Q: What does r2SCAN+rVV10 give for a freestanding HfO2 membrane with (001) faces and 6 cation layers, derived from the polar oIII polymorph (Pca2_1) (polar axis c, 1×2 cell, with 2 × (OH⁻ added on the positive face and H⁺ added on the negative face), doped with 1 La for Hf and 1 F for O per 52 Å² cell, dopants in the outermost cation layer at the polarization's positive face) (remark: this method missed its lab check)?
A: The seg. energy w.r.t. mid-film (negative means favorable) is -1.595 eV per La.